Task: estimate the DFT-r2SCAN result for Os2Si (Pnma, #62).
Answer: magnetic moment 0.00 μB/atom

Task: estimate the r2SCAN+rVV10 result for Ni3RuSb3 (P21).
Answer: magnetic moment 0.00 μB/atom

Q: What does DFT-PBEsol give for CoLuC (P21/c, #14)?
A: The magnetic moment is 0.00 μB/atom.

Q: What does DFT-HSE06 give for LaSbO3 (Pnma)?
A: The magnetic moment is 0.00 μB/atom.

Q: What does DFT-r2SCAN give for GaMnPd2 (I4/mmm, #139)?
A: The magnetic moment is 1.09 μB/atom.

Task: estimate the DFT-r2SCAN result for NbZrO4 (P-421m, #113).
Answer: magnetic moment 0.00 μB/atom

Q: What does r2SCAN+rVV10 give for SnGaAg3O5 (P2/c, #13)?
A: The magnetic moment is 0.00 μB/atom.

Task: estimate the r2SCAN+U result for CrCuSrF6 (P21, #4) (remark: the magnetic order is undecided).
Answer: magnetic moment 0.00 μB/atom

Q: What does DFT-r2SCAN give for CuPt2ScO6 (P-1) (remark: the magnetic order is undecided)?
A: The magnetic moment is 0.05 μB/atom.

Q: What does DFT-r2SCAN give for ScMoN2 (P3m1)?
A: The magnetic moment is 0.00 μB/atom.

Q: What does DFT-r2SCAN give for RuMnTiGe (I-4m2, #119)?
A: The magnetic moment is 0.00 μB/atom.

Q: What does r2SCAN+U give for Cr2NiO4 (Imma, #74) (remark: the magnetic order is undecided)?
A: The magnetic moment is 0.00 μB/atom.
When Cr2NiO4 (phase not stated) is measured, the saturation moment per atom is 0.043 μB (4.2 K, at 7400 Oe, saturation magnetisation).

Q: What does r2SCAN+rVV10 give for La2VTe4 (Pnma)?
A: The magnetic moment is 0.00 μB/atom.

Task: estimate the DFT-r2SCAN result for Li2B3O4N (I-4m2, #119).
Answer: magnetic moment 0.00 μB/atom

Q: What does DFT-r2SCAN give for V3CP (Pnma)?
A: The magnetic moment is 0.00 μB/atom.

Task: estimate the r2SCAN+rVV10 result for ScCuSrTe3 (Cmcm, #63).
Answer: magnetic moment 0.00 μB/atom